Simulation summary

Crystal  Functional  Remark  Mean d-band energy of surface-layer Mo relative to the Fermi energy [eV]
one layer of pseudomorphic Mo on Ru(0001)  r2SCAN+rVV10  the added element's arrangement is assumed  0.00